Calculated properties

Pt(110)-(1×2), with missing rows
functional: r2SCAN+rVV10
remark: the slab's magnetism may be an artefact
d-band center ε_d (top-layer Pt, vs. E_F): -2.39 eV

clean m-HfO2(-111), N atom (bonded to 2 H and N, and to Hf of the surface; donating an H bond to O) of intact adsorbed N2H4, coverage 0.76 × 10¹⁴ cm⁻²
functional: HSE06 ΔSCF on r2SCAN+rVV10 geometries
remark: not checked against measurements
N 1s core-level shift (CLS) from the line of N with bonds to 2 H and to N in gas-phase N2H4: 0.63 eV

bare Cu(111) surface versus a methylated amorphous SiO2 surface used to model SiOCH, with 2.8 Si-CH3 and 1.4 OH per nm², initial uptake of Co(CO)3(NO) with no inhibitor, 10 Pa precursor partial pressure
functional: transition-state theory on optB88-vdW//r2SCAN+rVV10 (no better than guessing on published processes)
remark: r2SCAN+rVV10 missed its lab check on sticking probabilities; first steps on ideal surfaces, not a film's selectivity; one patch of a glass that a learned potential made; the limits are for a further step that takes 1 s or no time; the slab may have a lower form; this approach missed its lab check on selectivity
lower bound on log10 of the ratio of uptake rates, Cu(111) to SiOCH, at 150 °C: 10.3
lower bound on log10 of the ratio of uptake rates, Cu(111) to SiOCH, at 250 °C: 5.8
lower bound on log10 of the ratio of uptake rates, Cu(111) to SiOCH, at 350 °C: 3.4
maximum log10 ratio of uptake rates, Cu(111) over SiOCH, at 150 °C (upper bound): 13.8
maximum log10 ratio of uptake rates, Cu(111) over SiOCH, at 250 °C (upper bound): 11.3
maximum log10 ratio of uptake rates, Cu(111) over SiOCH, at 350 °C (upper bound): 9.4

alpha-alumina, point defect Fe(i), q = 0, S = 1, approximate S6 symmetry
functional: r2SCAN on HSE06 geometries
spin population summed over all Al atoms: -0.06 electrons
spin population summed over all Fe atoms: 1.92 electrons
spin population summed over all O atoms: 0.14 electrons

H_O in the Ti3AlC(001)/a-HfO2/Ti3AlC(001) stack, site coordinated to 1 Al and 2 Hf, 1.8 Å from the electrode's surface plane at interface 1, 7.2×10¹³ cm⁻²
functional: DFT-PBEsol
remark: one site in one model
defect-to-electrode electron transfer (Bader charge analysis): 0.40
QTAIM atomic charge of H: -0.74 e

reaction RuO(tmm)* → RuO* + tmm* on Ru(10-15), tmm: trimethylenemethane
functional: harmonic transition-state theory on optB88-vdW//rev-vdW-DF2
remark: the same calculation in rev-vdW-DF2 missed its lab check on barriers
log10(k_f/s⁻¹) at 200 °C: 6.8
log10(k_f/s⁻¹) at 300 °C: 7.9
log10(k_f/s⁻¹) at 400 °C: 8.7
common logarithm of the rate constant of the back reaction in s⁻¹ per site, at 300 °C and unit coverages: 7.2

aluminum antimonide (AlSb) (No. 216), point defect Sn(Sb), charge state -1, free-carrier scattering neglected, defect concentration 1 × 10²⁰ cm⁻³
functional: r2SCAN + T-matrix and Boltzmann transport
remark: this method missed its lab check on dopants that give free carriers; the defect's scattering is probably a little low; the change in the bonds probably reaches beyond the atoms calculated
κ_L (300 K, boundary MFP 20 nm): 5.68 W/m·K
κ_L (300 K, boundary MFP 100 nm): 15.2 W/m·K
κ_L (300 K, boundary MFP 1000 nm): 35.0 W/m·K

amorphous InGaZnO4 of low density (5.24 g/cm³), Zn atom (neighbours O at 1.97, 2.00 and 2.04 Å; H at 1.63 Å; nearest metal Zn at 2.67 Å; 1.63 Å from the defect) at an O vacancy holding two H (charge +2; as one H on metal and a hydroxyl; the missing O was bonded to 2 In and 2 Zn; nearest metals Zn at 1.9 Å, Zn at 2.0 Å, In at 2.3 Å, In at 2.7 Å and Ga at 3.5 Å)
functional: HSE06 on r2SCAN geometries
remark: such values missed their lab check; a learned potential made the glass; the sign means little, as η is near 1
⁶⁷Zn NMR quadrupolar coupling parameter C_Q: -15.2 MHz
quadrupole asymmetry parameter η: 0.93

Ni-doped m-ZrO2 (P21/c), 3.12 cat% Ni, with 1.56% compensating O vacancies, zero stress, one Zr31NiO63 special quasirandom structure (SQS)
functional: r2SCAN+rVV10
remark: not checked against measurements
relative energy (polar Pca2_1 phase = 0): -29.2 meV per formula unit

an O vacancy in amorphous In-Ga oxide (In:Ga = 1:1), 180-atom sample no. 2
functional: HISS + transition-state theory with r2SCAN prefactors
remark: a learned potential made the glass; not checked against measurements; corrected for the glass's own relaxation
log10 of the effective defect diffusivity in cm²/s at 100 °C, Fermi level at the conduction band minimum, including trapping at charge 0: -24.9
log10 of the effective defect diffusivity in cm²/s at 200 °C, Fermi level at the conduction band minimum, including trapping at charge 0: -19.8
log10 of the effective defect diffusivity in cm²/s at 300 °C, Fermi level at the conduction band minimum, including trapping at charge 0: -16.4
log10 of the effective defect diffusivity in cm²/s at 400 °C, Fermi level at the conduction band minimum, including trapping at charge 0: -14.0

amorphous 10:1:1 indium-gallium-zinc oxide, O atom (bonded to 3 In; to 4 In without the defect; 2.74 Å from the defect) at an O vacancy (charge +2; the missing O was bonded to 3 In and 1 Zn; nearest metals In at 2.5 Å, In at 2.5 Å, In at 2.6 Å, Zn at 2.7 Å and In at 3.3 Å)
functional: DFT-r2SCAN
remark: not checked against measurements; a learned potential made the glass; without the cell's charged background, about 0.2 eV higher per unit of positive charge; with the core hole its sign may differ
initial-state O 1s core-level shift (CLS) from the mean O binding energy in the defect-free film: -0.12 eV
O 1s BE shift (initial state only, same atom, defective minus pristine): -0.17 eV

interstitial hydrogen near the interface between amorphous Al2O3 and the underlying amorphous In3GaZn2O8, d = 3.6 Å from interface 2 into a-In3GaZn2O8, bonding: 1 O (q = +1), 1 In + 1 Zn (q = -1)
functional: DFT-HSE06
remark: one site in one model; one charge is only metastable; the glass itself may hold the carrier; this method missed its lab check; includes rebonding
offset ΔQ of the potential energy minima in the configuration coordinate diagram, +1/-1: 13.8 amu^½ Å

interface model of orthorhombic HfO2(100) on a-SiO2, mean line of the regular O atoms inside the amorphous SiO2 in a stack
functional: HSE06 ΔSCF
remark: one small model of the interface; includes this model's interface dipole
core-level O 1s binding energy (from the valence band maximum of orthorhombic HfO2, calibrated to one measured line): 529.12 eV

diamond-cubic germanium (No. 227), point defect Ir(Ge), at the measured lattice, charge +1, atom: Ir with 4 Ge at 2.38 Å, part of the defect
functional: r2SCAN ΔSCF
remark: such values missed their lab check, which had only other elements; the reference defect: the ground state's spin is unsure; one k-point can split like atoms by about 0.3 eV; the frozen core may make Ir's shifts too large
initial-state term of ΔE_B(Ir 4f) (reference: Ir on the Ge site, defect charge -1): 0.79 eV

wurtzite polymorph of GaN, biaxially strained (0%) (0001) film, coherent polarization reversal through the layered hexagonal phase
functional: DFT-r2SCAN
remark: not checked against measurements
polarization switching barrier: 577.3 meV per formula unit

HCOOH on CH2CHCH2/Mo(110) at a precoverage of 2.7 CH2CHCH2/nm², supercell area of 1.12 nm²
functional: optB88-vdW//rev-vdW-DF2
remark: the same calculation in rev-vdW-DF2 missed its lab check on clean surfaces
adsorption energy E_ads (negative = bound): -1.42 eV
ΔΔE_ads vs. clean surface (positive = weaker binding): 0.31 eV